Compound  Case  Theory  Remark  IR intensity per cell with the field normal to the surface [km/mol]
α-cristobalite SiO2(101) with 4.9 single silanols per nm²  band of the torsion of OH bonded to Hf (one mode per cell) at the reacting site before the step Hf-O-H* + InMe3 → Hf-O-InMe2* + CH4 (earlier: HfCl4 binds at O-H and loses Cl as HCl, then H2O replaces the grafted group's Cl with OH, releasing HCl (three times)), 1.6 nm² cell  DFT-PBEsol  not checked against measurements; less sure, as it couples to atoms that were held  12